Calculated properties

## Si(110), with one H on each top Si atom, then modified (H replaced by F: 7.2 per nm²), recoil ejection of F from the surface, kick along the outward normal to the F atom, which has 1 F-Si bond to the surface and lies 0.03 Å below the highest atom, 1.25 nm² cell at 0 K
RPBE on r2SCAN geometries results
remark: the same calculation in r2SCAN missed its lab check on differences between elements' cohesive energies
ΔE for removal of neutral F to infinity (all atoms frozen): 5.41 eV

## wz-ZnO(101̄0) (bare, then O exchanged for 2 Cl, 1.5/nm²), recoil ejection of ZnCl from the surface, collective outward-normal kick to ZnCl including bridging ligands, 2 Zn-O, 1 Zn-Cl and 2 Cl-Zn surface bonds, Zn 2.85 Å below the highest atom, 1.34 nm² cell, 0 K
RPBE on r2SCAN geometries results
remark: not checked against measurements
single-point removal energy of neutral ZnCl with no geometry optimization: 4.89 eV

## clean W(110) surface after addition of 3.5 Cl/nm², recoil ejection of WCl from the surface, kick along the outward normal to the group WCl as a whole with ligands that it shared with its neighbours, which has 10 W-W and 2 Cl-W bonds to the surface and whose W lies 1.91 Å below the highest atom, 0.85 nm² cell at 0 K
r2SCAN+rVV10 on r2SCAN geometries results
remark: the same calculation in r2SCAN missed its lab check on differences between elements' cohesive energies
single-point removal energy of neutral WCl with no geometry optimization: 11.43 eV

## clean Al(111) surface after addition of 1.2 F/nm², recoil ejection of F from the surface, T = 0 K, cell area A = 0.83 nm², outward recoil ⊥ surface, outermost F bound to 1 surface Al
r2SCAN+rVV10 on r2SCAN geometries results
remark: the same calculation in r2SCAN missed its lab check on differences between elements' cohesive energies
ΔE for removal of neutral F to infinity (all atoms frozen): 5.29 eV

## clean Pt(111) surface after addition of 1.2 Cl/nm², recoil ejection of Cl from the surface, Cl recoil perpendicular to and away from the surface, outermost site, 3 Cl–Pt surface bonds, cell area 0.80 nm², 0 K
RPBE on r2SCAN geometries results
remark: the same calculation in r2SCAN missed its lab check on differences between elements' cohesive energies
ΔE for removal of neutral Cl to infinity (all atoms frozen): 2.40 eV

## fluorinated m-HfO₂(001) (7.6 bridging F nm⁻²), recoil ejection of O from the surface, recoil of an O lying 0.21 Å below the topmost atom (2 O-Hf bonds to the surface) at 25° to the outward normal, random open azimuth, 1.06 nm² supercell at 0 K
RPBE on r2SCAN geometries results
remark: not checked against measurements
ΔE for removal of neutral O to infinity (all atoms frozen): 9.17 eV

## initially bare Ge(100), with buckled dimers (p(2×2)), then modified (added Cl: 1.6 per nm²), recoil ejection of Cl from the surface, kick along the outward normal to the Cl atom, which has 1 Cl-Ge bond to the surface and is outermost, 1.28 nm² cell at 0 K
HSE06 on r2SCAN geometries results
remark: the same calculation in r2SCAN missed its lab check on differences between elements' cohesive energies
ΔE for removal of neutral Cl to infinity (all atoms frozen): 3.62 eV

## initially bare TiN(100), with N replaced by 2 O at 1.4 per nm², recoil ejection of TiO from the surface, outward kick normal to the surface on all of TiO including shared ligands, 4 Ti-N and 4 O-Ti bonds to the surface, Ti 2.24 Å below the highest atom, A = 0.71 nm², T = 0 K
r2SCAN+rVV10 on r2SCAN geometries results
remark: not checked against measurements
single-point removal energy of neutral TiO with no geometry optimization: 13.58 eV

## dimerized Si₀.₅Ge₀.₅(100) (2×1) with one H adsorbed on every dimer atom, recoil ejection of Si from the surface, kick along the outward normal to the Si atom, which has 3 Si-Ge and 1 Si-Si bonds to the surface and lies 2.69 Å below the highest atom, 1.22 nm² cell at 0 K
PBEsol on r2SCAN geometries results
remark: not checked against measurements
ΔE for removal of neutral Si to infinity (all atoms frozen): 8.59 eV

## clean Cu(110) surface after addition of 11.2 Br/nm², recoil ejection of Br from the surface, Br recoil perpendicular to and away from the surface, outermost site, 2 Br–Cu surface bonds, cell area 0.72 nm², 0 K
RPBE on r2SCAN geometries results
remark: the same calculation in r2SCAN missed its lab check on differences between elements' cohesive energies
ΔE for removal of neutral Br to infinity (all atoms frozen): 3.10 eV

## rearranged form of hydroxylated hexagonal La2O3(0001), with OH, recoil ejection of OH from the surface, outward momentum normal to the surface imparted to the entire OH moiety, attached via 2 O–La bonds with its O lying 0.76 Å beneath the topmost atom, 1.20 nm² simulation cell, 0 K
RPBE on r2SCAN geometries results
remark: not checked against measurements
single-point removal energy of neutral OH with no geometry optimization: 5.10 eV

## clean Mo(110) surface after addition of 10.7 H/nm², recoil ejection of MoH from the surface, MoH incl. shared ligands, outward surface-normal kick, 10 Mo-Mo, 2 Mo-H, 2 H-Mo surface bonds, Mo 1.06 Å below the top atom, 0.84 nm² cell, 0 K
RPBE on r2SCAN geometries results
remark: the same calculation in r2SCAN missed its lab check on differences between elements' cohesive energies
single-point removal energy of neutral MoH with no geometry optimization: 7.96 eV

## OH/H-terminated GaAs(110) surface, with one OH atop every topmost Ga and one H atop every topmost As, recoil ejection of Ga(OH) from the surface, outward momentum normal to the surface imparted to the entire Ga(OH) moiety, attached via 3 Ga–As bonds with its Ga lying 1.94 Å beneath the topmost atom, 1.35 nm² simulation cell, 0 K
RPBE on r2SCAN geometries results
remark: not checked against measurements
single-point removal energy of neutral Ga(OH) with no geometry optimization: 3.21 eV

## fluorinated bixbyite In2O3(111), with 3.4 bridging F per nm², recoil ejection of O from the surface, kick along the outward normal to the O atom, which has 3 O-In bonds to the surface and lies 0.63 Å below the highest atom, 1.78 nm² cell at 0 K
RPBE on r2SCAN geometries results
remark: not checked against measurements
ΔE for removal of neutral O to infinity (all atoms frozen): 5.55 eV

## monolayer of MoS2, then modified (S replaced by 2 O: 2.9 per nm²), recoil ejection of MoO from the surface, MoO kicked collectively along the outward normal, 1 Mo–S + 3 Mo–O bonds to the surface, Mo depth 1.53 Å below the top atom, cell area 1.40 nm², 0 K
r2SCAN+rVV10 on r2SCAN geometries results
remark: not checked against measurements
single-point removal energy of neutral MoO with no geometry optimization: 10.15 eV

## free h-BN monolayer in vacuum, recoil ejection of N from the surface, kick 50° from the outward normal at a random open azimuth to the outermost N, which has 3 N-B bonds to the surface, 4.06 nm² cell at 0 K
r²SCAN results
remark: not checked against measurements
ΔE for removal of neutral N to infinity (all atoms frozen): 13.19 eV

## rearranged form of amorphous Al2O3 with OH, recoil ejection of H2O from the surface, kick along the outward normal to the group H2O as a whole, which has 1 O-Al bond to the surface and whose O lies 1.98 Å below the highest atom, 1.11 nm² cell at 0 K
PBEsol on r2SCAN geometries results
remark: not checked against measurements; a learned potential made the glass
single-point removal energy of neutral H₂O with no geometry optimization: 1.81 eV

## initially bare cubic TaN(100), then modified (added F: 10.4 per nm²), recoil ejection of F from the surface, T = 0 K, cell area A = 0.77 nm², outward recoil ⊥ surface, outermost F bound to 1 surface Ta
RPBE on r2SCAN geometries results
remark: not checked against measurements
ΔE for removal of neutral F to infinity (all atoms frozen): 5.52 eV

## GaN(0001) with 0.75 ML Cl (three per four top-layer Ga atoms), recoil ejection of Cl from the surface, T = 0 K, cell area A = 1.05 nm², outward recoil ⊥ surface, outermost Cl bound to 1 surface Ga
r2SCAN+rVV10 on r2SCAN geometries results
remark: not checked against measurements
ΔE for removal of neutral Cl to infinity (all atoms frozen): 4.44 eV

## clean rutile SnO₂(110) surface, recoil ejection of Sn from the surface, tin at a depth of 1.59 Å from the slab's highest atom, attached through 5 Sn–O bonds, recoiling perpendicularly outward, 0 K, 1.29 nm² cell
PBEsol on r2SCAN geometries results
remark: not checked against measurements
ΔE for removal of neutral Sn to infinity (all atoms frozen): 14.51 eV

## hydroxylated anatase TiO2(001), with 4.7 terminal OH per nm², recoil ejection of H from the surface, kick along the outward normal to the H atom, which has 1 H-O bond to the surface and is outermost, 1.28 nm² cell at 0 K
HSE06 on r2SCAN geometries results
remark: not checked against measurements
ΔE for removal of neutral H to infinity (all atoms frozen): 5.37 eV

## initially bare MgO(100), with O replaced by 2 F at 5.7 per nm², recoil ejection of MgF from the surface, collective outward-normal kick to MgF including bridging ligands, 1 Mg-O, 3 Mg-F and 2 F-Mg surface bonds, Mg 0.16 Å below the highest atom, 1.41 nm² cell, 0 K
RPBE on r2SCAN geometries results
remark: not checked against measurements
single-point removal energy of neutral MgF with no geometry optimization: 8.30 eV

## bare Fe(100), recoil ejection of Fe from the surface, kick along the outward normal to the Fe atom, which has 9 Fe-Fe bonds to the surface and is outermost, 0.65 nm² cell at 0 K
r²SCAN results
remark: this method missed its lab check on differences between elements' cohesive energies
ΔE for removal of neutral Fe to infinity (all atoms frozen): 5.42 eV

## amorphous InGaZnO₄ bearing OH, reconstructed and then loaded with 5.2 HF per square nanometre, recoil ejection of Zn(OH2) from the surface, Zn(OH₂) kicked collectively along the outward normal, 2 Zn–O + 2 Zn–F bonds to the surface, Zn depth 2.09 Å below the top atom, cell area 1.16 nm², 0 K
r2SCAN+rVV10 on r2SCAN geometries results
remark: not checked against measurements; a learned potential made the glass
single-point removal energy of neutral Zn(OH₂) with no geometry optimization: 10.41 eV